DFT results

Crystal	System	Method	Remark	Quadrupole coupling C_Q of ¹⁷O [MHz]
amorphous InGaZnO4 of low density (5.24 g/cm³)	O atom (bonded to 1 In, 1 Ga and 1 Zn; to 2 In, 1 Ga and 1 Zn without the defect; 3.74 Å from the defect) at interstitial H (charge -1; as H on metal; nearest metals In at 1.9 Å, In at 2.1 Å, Ga at 3.1 Å, Ga at 3.1 Å and Zn at 3.4 Å)	HSE06 on r²SCAN geometries	such values missed their lab check; a learned potential made the glass; usually not the lowest form at this charge	-2.85